Hf2SeTe3 (space group Pm)
functional: GAM
remark: doubtful: it includes the strain energy of another functional's geometry
energy of mixing from HfSe2 and HfTe2 in the R-3m structure: 1.726 meV/atom